Calculated properties

Q: What does EV93 give for the neutral point defect $\mathrm{V_{Br}}$ in CuFeCl$_3$Br in P1 (24-atom cell) (remark: doubtful)?
A: The net spin magnetic moment per cell is 0.124 Bohr magnetons and the maximum spin magnetic moment on a single atom is 3.647 Bohr magnetons.

Q: What does optPBE-vdW give for a neutral Na vacancy (site 1 of 2) in Na2TlSbI6 in R3 (30-atom cell) (remark: doubtful: the moment doesn't fit the electron count, so bands are partly filled on this k-mesh)?
A: The net spin magnetic moment per cell is 0.556 Bohr magnetons and the maximum spin magnetic moment on a single atom is 0.081 Bohr magnetons.

Task: estimate the DFT (r2SCAN) result for Mn substituting for Te in TeO3 in R-3c (12.5% Mn).
Answer: net spin magnetic moment per cell 1 Bohr magnetons and maximum spin magnetic moment on a single atom 2.088 Bohr magnetons

Q: What does DFT (LDA) give for a neutral P vacancy (next to 2 Al and 2 In) in In2GaAl3P6 in C2 (36-atom cell) (remark: doubtful: the moment doesn't fit the electron count, so bands are partly filled on this k-mesh)?
A: The net spin magnetic moment per cell is 0.694 Bohr magnetons and the maximum spin magnetic moment on a single atom is 0.210 Bohr magnetons.

Q: What does DFT (LDA) give for the point defect $\mathrm{Ge_{B}}$ (site 2 of 2) in Ba$_5$B$_4$O$_{10}$F$_2$ in C2/c (1 in 8)?
A: The net spin magnetic moment per cell is 1 Bohr magnetons and the maximum spin magnetic moment on a single atom is 0.256 Bohr magnetons.

Task: estimate the mTASK result for the point defect $\mathrm{Ta_{Mg}}$ in MgC$_2$ in P4$_2$/mnm (1 in 16).
Answer: net spin magnetic moment per cell 0.986 Bohr magnetons and maximum spin magnetic moment on a single atom 0.638 Bohr magnetons

Task: estimate the GAM result for the point defect $\mathrm{Ti_{V}}$ in CaV$_2$O$_6$ in C2/m (1 in 6).
Answer: net spin magnetic moment per cell 1 Bohr magnetons and maximum spin magnetic moment on a single atom 0.430 Bohr magnetons

Q: What does DFT (r2SCAN) give for Er substituting for V in Ba3V2O8 in R-3m (1 in 8)?
A: The net spin magnetic moment per cell is 5 Bohr magnetons and the maximum spin magnetic moment on a single atom is 3.150 Bohr magnetons.

Q: What does OFR2 give for the point defect $\mathrm{Gd_{Zr}}$ in scheelite-type ZrGeO$_4$ (1 in 4)?
A: The net spin magnetic moment per cell is 6 Bohr magnetons and the maximum spin magnetic moment on a single atom is 6.616 Bohr magnetons.

Task: estimate the PBEsol+D3(BJ) result for the point defect $\mathrm{Te_{Cu}}$ in orthorhombic CuGeO$_3$ (1 in 8) (remark: not the ground state; doubtful: the moment doesn't fit the electron count, so bands are partly filled on this k-mesh).
Answer: net spin magnetic moment per cell 1.254 Bohr magnetons and maximum spin magnetic moment on a single atom 0.546 Bohr magnetons

Task: estimate the optPBE-vdW result for the neutral point defect $\mathrm{V_{Na}}$ (site 1 of 4) in Na$_4$FeO$_3$ in Cc (32-atom cell).
Answer: net spin magnetic moment per cell 15 Bohr magnetons and maximum spin magnetic moment on a single atom 3.309 Bohr magnetons

Task: estimate the r2SCAN+D3(BJ) result for Bi substituting for Te in InGa3TeSe3 in P3m1 (1 in 4) (remark: doubtful: the moment doesn't fit the electron count, so bands are partly filled on this k-mesh).
Answer: net spin magnetic moment per cell 0.556 Bohr magnetons and maximum spin magnetic moment on a single atom 0.105 Bohr magnetons

Q: What does HLE17 give for the point defect $\mathrm{Cd_{Sn}}$ in alpha-PbO2-type SnO$_2$ (1 in 8)?
A: The net spin magnetic moment per cell is 2 Bohr magnetons and the maximum spin magnetic moment on a single atom is 0.297 Bohr magnetons.

Q: What does DFT (PBEsol) give for a neutral Ru vacancy in RuGaF6 in R-3 (32-atom cell)?
A: The net spin magnetic moment per cell is 6 Bohr magnetons and the maximum spin magnetic moment on a single atom is 1.205 Bohr magnetons.

Task: estimate the DFT (r2SCAN) result for Fe substituting for Si in chalcopyrite CdSiAs2 in I-42d (10% Fe).
Answer: net spin magnetic moment per cell 4 Bohr magnetons and maximum spin magnetic moment on a single atom 3.351 Bohr magnetons

Q: What does EV93 give for the point defect $\mathrm{Ag_{Zn}}$ in wolframite-type ZnWO$_4$ (1 in 4)?
A: The net spin magnetic moment per cell is 0.968 Bohr magnetons and the maximum spin magnetic moment on a single atom is 0.438 Bohr magnetons.

Q: What does MS1 give for the point defect $\mathrm{Ag_{Zr}}$ (8-fold site) in Zr$_3$GeO$_8$ in I-42m (1 in 6)?
A: The net spin magnetic moment per cell is 0.999 Bohr magnetons and the maximum spin magnetic moment on a single atom is 0.243 Bohr magnetons.

Task: estimate the PBEsol+SOC result for the point defect $\mathrm{Ga_{N}}$ in CuBC$_4$N$_4$ in P-43m (1 in 16).
Answer: net spin magnetic moment per cell 2 Bohr magnetons, maximum spin magnetic moment on a single atom 0.767 Bohr magnetons and maximum absolute local orbital moment 0.002 Bohr magnetons

Q: What does DFT (PBEsol) give for the point defect $\mathrm{Hf_{Al}}$ in monoclinic AlNbO$_4$ in C2/m (1 in 6) (remark: doubtful)?
A: The net spin magnetic moment per cell is 0.486 Bohr magnetons and the maximum spin magnetic moment on a single atom is 0.071 Bohr magnetons.

Q: What does DFT (PBEsol) give for a neutral In vacancy (site 1 of 7) in In7NAs6 in R3m (42-atom cell) (remark: doubtful: it relaxed to a cell whose proportions differ from the given one's by over 8%)?
A: The net spin magnetic moment per cell is 1.04 Bohr magnetons and the maximum spin magnetic moment on a single atom is 0.777 Bohr magnetons.

Task: estimate the vdW-DF2 result for a neutral Rb vacancy in Rb2AsOF5 in I4mm (36-atom cell).
Answer: net spin magnetic moment per cell 1 Bohr magnetons and maximum spin magnetic moment on a single atom 0.229 Bohr magnetons

Task: estimate the r2SCAN+rVV10 result for the neutral point defect $\mathrm{V_{Se}}$ in ZrSSe in P6$_3$mc (24-atom cell) (remark: doubtful: the moment doesn't fit the electron count, so bands are partly filled on this k-mesh).
Answer: net spin magnetic moment per cell 1.761 Bohr magnetons and maximum spin magnetic moment on a single atom 0.235 Bohr magnetons

Q: What does DFT (r2SCAN) give for F substituting for O (site 4 of 4) in BaRuO4 in P21/c (1 in 16)?
A: The net spin magnetic moment per cell is 7 Bohr magnetons and the maximum spin magnetic moment on a single atom is 0.919 Bohr magnetons.

Q: What does r2SCAN+rVV10 give for the point defect $\mathrm{W_{Cr}}$ in Hf$_2$TiCrN$_4$ in I-4m2 (1 in 4) (remark: doubtful)?
A: The net spin magnetic moment per cell is 9.125 Bohr magnetons.